Calculated properties

formula  space group  system  functional  remark  result
bare TiN(100) surface  -  N atom (in C2H6N; bonded to 2 C, and to Ti of the surface) of the adsorbed product of the step HfCp(NMe2)3 → Hf(C5H5)(NMe2)2* + NMe2*, coverage 0.86 per nm²  r2SCAN ΔSCF on r2SCAN+rVV10 geometries  not checked against measurements; the program warned about the relaxation's electronic state; the product may have lower forms; the hole is probably overscreened in this small cell  ΔE_B(N 1s) relative to gas-phase CpHf(NMe2)3 (N bound to 2 C and Hf), with Φ of the adsorbate-free surface added to the adsorbate's E_B -2.28 eV; final-state (screening) part of the N 1s shift (relative to N bonded to 2 C and Hf in gaseous HfCp(NMe2)3, after adding the adsorbate-free surface's work function) -1.97 eV
clean Si(100)-p(2×2) with buckled dimers  -  N atom (bonded to 2 C and Zr, and to Si of the surface; one of 2 alike) of intact adsorbed Zr(NMe2)4, coverage 0.85 per nm²  r2SCAN ΔSCF on r2SCAN+rVV10 geometries  not checked against measurements  N 1s core-level shift relative to N bonded to 2 C and Zr in gas-phase Zr(NMe2)4 1.40 eV; initial-state N 1s binding-energy shift vs. N bound to 2 C and Zr in Zr(NMe2)4(g) 3.00 eV; final-state (screening) part of the N 1s shift (relative to N bonded to 2 C and Zr in gaseous Zr(NMe2)4) -1.60 eV
a-SiO2 with OH coverage of 4.1 nm⁻²  -  N atom (in a molecule with no bond to the surface; bonded to 2 C and Si; accepting an H bond from O) of intact adsorbed SiH2(NEt2)2, coverage 0.69 per nm²  PBEsol ΔSCF on r2SCAN+rVV10 geometries  not checked against measurements; one small patch, and a learned potential made the glass; the surface is metastable, as it has a lower form  core-level N 1s binding-energy shift (relative to N bonded to 2 C and Si in gaseous SiH2(NEt2)2) 0.31 eV
Si3N4 on the polar faces of GaN  -  N atom (bonded to 1 H at 1.03 Å, 2 Si at 1.90 to 1.91 Å and 1 Ga at 2.11 Å; 4.0 Å from the defect's centre; 1.4 Å into the amorphous Si3N4 from the interface at the Ga face (0001) of GaN) at a Ga dangling bond (backed by three N) (charge +1; 1.1 Å into the GaN from the interface at the Ga face (0001) of GaN) in a stack  PBEsol ΔSCF on HSE06 geometries  atoms' shifts narrowly missed their lab check; one small model of the interface  XPS binding-energy shift of N 1s from the same atom's defect-free value 0.44 eV; ΔE_B^initial(N 1s) vs. the same atom without the defect 0.42 eV; ΔE_B^final(N 1s), screening term only, vs. the same atom without the defect 0.02 eV
AlN(0001) with 0.75 F per top-layer Al atom  -  surface N atom (bonded to 4 Al; 2.2 Å below the surface's top heavy atom; one of 7 alike)  r2SCAN ΔSCF on r2SCAN+rVV10 geometries  its lab check passed, but had no case like this; the slab has an unscreened polarization field; the slab's own field lowers the top's lines by roughly 0.55 eV against the substrate's  ΔE_B(N 1s) relative to the substrate line 0.06 eV; initial-state part of BE(N 1s) − BE(substrate N 1s) 0.05 eV
Ru(0001) with a quarter monolayer of atomic oxygen adsorbed at hcp hollows in a (2×2) arrangement  -  N atom (bonded to 2 C and Mo; N-C 1.45 to 1.46 Å, N-Mo 2.00 Å) of intact adsorbed Mo(NMe2)4, coverage 0.99 per nm²  RPBE ΔSCF on r2SCAN+rVV10 geometries  not checked against measurements; partly dissociated, with a bond stretched by over 18%  core-level N 1s binding-energy shift (relative to N bonded to 2 C and Mo in gaseous Mo(NMe2)4, after adding the adsorbate-free surface's work function) -0.16 eV
wurtzite gallium nitride  -  B_Ga defect, charge 0, atom: N with 4 Ga at 1.93 to 1.94 Å, 3.3 Å from the defect  r2SCAN ΔSCF  such values missed their lab check  E_B(N 1s) − E_B(N 1s, perfect crystal) -0.10 eV; N 1s BE shift due to initial-state effects, relative to the perfect lattice -0.15 eV; final-state contribution to the N 1s core-level shift relative to the perfect crystal 0.05 eV
clean amorphous InGaZnO4  -  N atom (bonded to 2 C and In, and to In of the surface) of intact adsorbed In(NMe2)3, coverage 0.86 per nm²  r2SCAN ΔSCF on r2SCAN+rVV10 geometries  not checked against measurements; one small patch, and a learned potential made the glass  core-level N 1s binding-energy shift (relative to N bonded to 2 C and In in gaseous In(NMe2)3) 0.90 eV; initial-state part of the N 1s shift (relative to N bonded to 2 C and In in gaseous In(NMe2)3) 2.07 eV; final-state (screening) part of the N 1s shift (relative to N bonded to 2 C and In in gaseous In(NMe2)3) -1.17 eV
hexagonal boron nitride  -  O_N defect, at the measured lattice, charge +1, atom: N with 3 B at 1.41 to 1.47 Å, 2.5 Å from the defect  r2SCAN ΔSCF  such values missed their lab check  E_B(N 1s) − E_B(N 1s, perfect crystal) 1.39 eV; N 1s BE shift due to initial-state effects, relative to the perfect lattice 1.35 eV; final-state contribution to the N 1s core-level shift relative to the perfect crystal 0.04 eV
bare Al(111) slab  -  N atom (bonded to 2 C and Si, and to Al of the surface) of intact adsorbed SiMe3(NMe2), coverage 0.91 per nm²  PBEsol ΔSCF on r2SCAN+rVV10 geometries  not checked against measurements; the hole is probably overscreened in this small cell  shift in nitrogen 1s binding energy, after adding the work function of the surface without adsorbate, from that of N bonded to 2 C and one Si in N,N-dimethyltrimethylsilylamine vapour 0.40 eV
bare monoclinic ZrO2(-111)  -  N atom (in H6NSi2; bonded to 2 Si, and to Zr of the surface) of reacted trisilylamine (split into SiH3 (on O) and H6NSi2 (on Zr)), coverage 0.75 per nm²  HSE06 ΔSCF on r2SCAN+rVV10 geometries  not checked against measurements; other products may be lower  ΔBE(N 1s) vs. gas-phase SiH3(NSi2H6) (reference N bonded to 3 Si) -2.14 eV
SiO2 on the polar faces of GaN  -  N atom (bonded to 4 Ga at 1.94 to 1.95 Å; 5.0 Å from the defect's centre; 4.0 Å into the GaN from the interface at the Ga face (0001) of GaN) at interstitial H (charge -1; 5.2 Å into the GaN from the interface at the Ga face (0001) of GaN) in a stack  PBEsol ΔSCF on HSE06 geometries  atoms' shifts narrowly missed their lab check; one small model of the interface  XPS binding-energy shift of N 1s from the same atom's defect-free value -0.27 eV; ΔE_B^initial(N 1s) vs. the same atom without the defect -0.29 eV; ΔE_B^final(N 1s), screening term only, vs. the same atom without the defect 0.02 eV
hydroxylated monoclinic HfO2(-111) surface (2.3 terminal OH/nm², 2.3 bridging OH/nm²)  -  N atom (in C6H18HfN3; bonded to 2 C and Hf) of the adsorbed product of the step O-H* + HfCp(NMe2)3 → O-Hf(NMe2)3* + CpH, coverage 0.76 per nm²  HSE06 ΔSCF on r2SCAN+rVV10 geometries  not checked against measurements; the product may have lower forms  N 1s core-level shift (CLS) from the N site with 2 C and one Hf as bonded neighbors in gas-phase Hf(C5H5)(NMe2)3 -0.23 eV
pristine bixbyite-type In2O3(111)  -  N atom (in C2H6N; bonded to 2 C, and to 2 In of the surface) of the adsorbed product of the step SiMe3(NMe2) → SiMe3* + NMe2*, coverage 0.56 per nm²  HSE06 ΔSCF on r2SCAN+rVV10 geometries  not checked against measurements; the product may have lower forms  ΔE_B(N 1s) relative to N bound to one Si and 2 C in gaseous (CH3)3SiN(CH3)2 -0.83 eV
Si3N4 on polar-face Al0.25Ga0.75N  -  N atom (bonded to 1 Si at 1.94 Å and 3 Ga at 1.97 to 2.13 Å; 1.9 Å from the defect's centre; 0.6 Å into the Al0.25Ga0.75N from the interface at the N face (000-1) of Al0.25Ga0.75N) at a Si dangling bond (backed by three N) (charge +1; 0.6 Å into the amorphous Si3N4 from the interface at the N face (000-1) of Al0.25Ga0.75N) in a stack  r2SCAN ΔSCF on HSE06 geometries  atoms' shifts narrowly missed their lab check; one small model of the interface  N 1s core-level shift relative to the mean binding energy inside defect-free Al0.25Ga0.75N 1.02 eV
beta-Si3N4  P63/m  Mg on Si's site next to a vacancy of N, charge +1, on the N site with 3 Si at 1.73 Å, atom: N with 2 Si at 1.65 to 1.66 Å and 1 Mg at 1.90 Å, 1.9 Å from the defect  HSE06 ΔSCF on r2SCAN geometries  such values missed their lab check  N 1s binding energy shift with respect to the corresponding site in the pristine bulk -1.26 eV; ΔE_B(N 1s) relative to the perfect-crystal N site average -1.16 eV
β-gallium oxide  #12  N_O-N_O associate, charge +2, on the O site with 3 Ga at 1.84 to 1.94 Å, atom: N with 1 N at 1.25 Å and 2 Ga at 1.99 to 2.18 Å, part of the defect  HSE06 ΔSCF on r2SCAN geometries  such values missed their lab check  N 1s core-level binding energy shift relative to substitutional N on the O site in charge state -1 5.15 eV
clean NiSi(010) surface (indexed in Pnma with b as the shortest axis)  -  N atom (in NH2; bonded to 2 H, and to Si of the surface; donating an H bond to N; one of 2 alike) of reacted N2H4 (split into 2 × NH2 (on Si)), coverage 0.89 per nm²  PBEsol ΔSCF on r2SCAN+rVV10 geometries  not checked against measurements; the thin slab distorts; the surface is metastable, as it has a lower form; other products may be lower  N 1s XPS chemical shift vs. N bonded to 2 H and N in N2H4 vapor with the adsorbate-free substrate's work function added -3.51 eV
bare RuAl(110) surface  -  N atom (in C2H7NSi; bonded to 2 C and Si, and to Al of the surface) of reacted SiH3(NMe2) (split into C2H7NSi (on Al and Ru) and 2 × H (on Ru)), coverage 1.00 per nm²  RPBE ΔSCF on r2SCAN+rVV10 geometries  not checked against measurements; other products may be lower  core-level N 1s binding-energy shift (relative to N bonded to 2 C and Si in gaseous SiH3(NMe2), after adding the adsorbate-free surface's work function) -1.22 eV
CoSi2(111) (bare, Si-Co-Si termination)  -  N atom (bonded to 2 C and Zr) of intact adsorbed Zr(NMe2)4, coverage 0.91 per nm²  r2SCAN ΔSCF on r2SCAN+rVV10 geometries  not checked against measurements; the hole is probably overscreened in this small cell  N 1s binding energy plus the adsorbate-free surface's work function, minus the 1s binding energy of N bonded to 2 C and Zr in gas-phase Zr(NMe2)4 0.50 eV; final-state (screening) part of the N 1s shift (relative to N bonded to 2 C and Zr in gaseous Zr(NMe2)4, after adding the adsorbate-free surface's work function) -1.66 eV
bare Cu(111)  -  N atom (bonded to H, N and C) of intact adsorbed benzotriazole, coverage 1.14 per nm²  r2SCAN ΔSCF on r2SCAN+rVV10 geometries  not checked against measurements  core-level N 1s binding-energy shift (relative to N bonded to H, C and N in gaseous benzotriazole, after adding the adsorbate-free surface's work function) -1.03 eV; initial-state part of the N 1s shift (relative to N bonded to H, C and N in gaseous benzotriazole, after adding the adsorbate-free surface's work function) 1.92 eV; final-state (screening) part of the N 1s shift (relative to N bonded to H, C and N in gaseous benzotriazole, after adding the adsorbate-free surface's work function) -2.95 eV
nitrided SiO2 on (001) silicon  -  N atom (bonded to 3 Si at 1.73 to 1.76 Å; 3.7 Å from the defect's centre; 0.3 Å into the amorphous SiO2 from the interface) at a regular Si-Si bond with added 2 F (charge 0; 1.3 Å into the Si from the interface) in a stack  PBEsol ΔSCF on HSE06 geometries  atoms' shifts narrowly missed their lab check; one small model of the interface  XPS binding-energy shift of N 1s from the same atom's defect-free value 0.14 eV; ΔE_B^initial(N 1s) vs. the same atom without the defect -0.01 eV; ΔE_B^final(N 1s), screening term only, vs. the same atom without the defect 0.15 eV
a-HfO2/a-SiO2 capacitor with TiN(001) top and bottom electrodes and an extra 1.7 O atoms per nm²  -  N atom (bonded to 6 Ti at 2.09 to 2.13 Å; 3.0 Å from the defect's centre; 2.1 Å into the electrode from the electrode's outer plane against the amorphous HfO2) at O on N's site (4.2 Å into the electrode from the electrode's outer plane against the amorphous HfO2) in a stack  LAK ΔSCF on r2SCAN geometries  atoms' shifts narrowly missed their lab check; one small model of the interface  XPS binding-energy shift of N 1s from the same atom's defect-free value 0.10 eV
Ir(111), with a quarter layer of O in fcc hollows (2×2)  -  N atom (in H4NSi3; bonded to 3 Si, and to Ir of the surface) of reacted trisilylamine (split into H4NSi3 (on Ir and O) and 5 × H (on Ir)), coverage 0.98 per nm²  PBEsol ΔSCF on r2SCAN+rVV10 geometries  not checked against measurements; other products may be lower  nitrogen 1s core-electron binding energy shift (ΔCEBE) from N bonded to 3 Si in gaseous SiH3(NSi2H6), after addition of the work function of the surface without adsorbate -0.67 eV